Computed values

Compound; Case; Theory; Remark; Result
α-cristobalite SiO2(101) with 4.9 single silanols per nm²; "reaction O-InMe2* + O → O-InMe(CH2)* + OH (hydrogen abstraction by a radical; following O-H* + InMe3 → O-InMe2* + CH4; the grafted In is bonded to one O and one OH of the surface), 1.63 nm² cell"; RPBE//r²SCAN+rVV10; "not checked against measurements; no other adsorption site was searched"; E_ads before reaction (negative = bound) -0.33 eV
melt-quenched amorphous InGaZnO4 (quench rate 3 K/ps); "Zn atom (bonded to 4 O; 3.76 Å from the defect) at an O vacancy holding one H (charge +1; as H on metal; the missing O was bonded to 1 In, 1 Ga and 2 Zn; nearest metals Ga at 1.9 Å, Zn at 2.1 Å, Zn at 2.5 Å, In at 2.6 Å and Ga at 3.5 Å)"; r2SCAN meta-GGA; "not checked against measurements; a learned potential made the glass; without the cell's charged background, about 0.2 eV higher per unit of positive charge; with the core hole its sign may differ"; "initial-state contribution to the Zn 1s binding energy shift from the average over Zn atoms in the defect-free film 0.27 eV; Zn 1s binding energy shift in the initial-state approximation, relative to the same atom without the defect 0.12 eV"